r2SCAN+rVV10 predicts that Sc2MoOs3 (P-3m1) has a net magnetic moment μ of 0.00 μ_B/atom.

DFT-r2SCAN predicts that GaAl3As4 (P-4m2) has a calculated density of 4.09 g cm⁻³, an E_compound − E_competing phases of 2 meV per atom and a cohesive energy of 3.72 eV per atom.

r2SCANh gives O20 Sb12 Si1 (#197) a volume of 14.8 Å³/atom.

r2SCAN+U predicts that VO2F (Cmc21) has a net magnetic moment μ of 0.00 μ_B/atom.